{"formula": "yttrium scandium indium nitride (YScInN₃)", "sg": "P3̄m1, trigonal", "case": "P3̄m1 ordered phase, 33% dissimilar pairs", "xc": "PET-OMat-S (machine-learned potential)", "volume per atom [A^3/atom]": 13.1}
{"formula": "anti-Ruddlesden-Popper Ca₄Sb₂O", "case": "-0.8% (001) biaxial strain", "xc": "DFT (PBEsol)", "calculated direct gap Eg,dir [eV]": 1.057}